Simulation summary

crystal & space group & method & magnetic moment [μB/atom] \\
\hline
FeAs2 & I4/mcm & DFT (r2SCAN) & 0.91 \\
KZnSb & P63/mmc & r2SCAN+rVV10 & 0.00 \\